{"formula": "near-interface V_O, monoclinic HfO2(001) on amorphous SiO2", "case": "defect depth 2.5 Å from interface 1, host m-HfO2", "xc": "HSE", "remark": "one site in one model; a metastable level; this method missed its lab check", "+2/+1 transition energy with respect to the valence-band top of monoclinic HfO2 [eV]": 3.60, "+1/0 transition energy with respect to the valence-band top of monoclinic HfO2 [eV]": 3.46}